Computed values

Crystal; Space group; System; Theory; Remark; Result
MgGeN2; I-42d; -; DFT-HSE06; -; cell volume per atom 11.7 A^3/atom
CaPdZn2Ge; Imm2, #44; (100)-oriented surface, 6.2 Å film; DFT-r2SCAN; doubtful: the cell's symmetry or starting geometry may have kept it from a lower structure; N(E) within ~0.2 eV of EF 0.441 states/eV per atom
LiPdH; P4/mmm; neutral O interstitial, 48-atom cell; DFT-HSE06; -; N(E) within ~0.4 eV of EF 0.116 states/eV per atom
magnetite (iron(II,III) oxide); -; substitutional Si impurity at the O site, 12.5% Si; DFT-r2SCAN; doubtful: the cells may be in different spin or electronic states, so their differences needn't come from the stated change; "a-axis length 8.446 Å; average of the 4 shortest interatomic distances from the doping site 2.252 Å; relative change in mean atomic volume -0.298 %"
Mg2Cd2Se3Te; Cm; Tl substituting for Cd (next to 4 Se), 1 in 8; DFT-PBEsol; doubtful: it relaxed to a cell whose proportions differ from the given one's by over 8%; "net spin magnetization integrated over the cell 0.833 Bohr magnetons; highest spin moment of any atom 0.152 Bohr magnetons"
PBr5; Pbcm; (010) surface, 8.8 Å film; HISS+SOC; -; E_vac − E_CBM 3.91 eV
ZrGe2Si3N8; Cc, #9; neutral Ge self-interstitial, 28-atom cell; GW (G0W0@PBEsol); -; "computed max. energy gap near EF 2.062 eV; computed HOMO-LUMO energy gap ΔEHL 1.441 eV"
Y5Rh2Au; Fmmm; In substituting for Au, 1 in 4; PET-OMAD-S (machine-learned potential); -; substitution energy 0.44 eV
NbIr2Cu; I4/mmm, #139; (100)-oriented surface, 5.9 Å film; DFT-PBEsol; -; surface energy σ 3.06 J m-2
dicobalt germanide; -; slab cut parallel to the (100) plane, about 7 Å thick, with Pt for the outermost Co; DFT-HSE06; -; "N(E) within ~0.2 eV of EF 0.288 states/eV per atom; electron spin polarization in an energy window around EF 5.28 %; highest spin moment of any atom 1.973 Bohr magnetons"
MoIr2Al; P4/mmm, #123; (110)-oriented surface, 4.0 Å film; rev-vdW-DF2; -; N(E) within ~0.2 eV of EF 0.974 states/eV per atom
TaCoGe; F-43m, #216; substitutional Ru impurity at the Co site, 1 in 8; SevenNet-l3i5 (machine-learned potential); -; substitution energy -0.23 eV